We ran DFT (PBEsol) on CaLaPd₂As₂ in P3̄m1, No. 164 (+3.6% strain along the [112̄0] axis, no transverse cell relaxation) (remark: without LO-TO splitting) and found that its highest zone-center phonon frequency is 207 cm-1.
We ran PET-OMat-S (machine-learned potential) on NbRuIrCo in Pmmm (at 1.5 GPa) (remark: without LO-TO splitting) and found that its highest zone-center phonon frequency is 207 cm-1.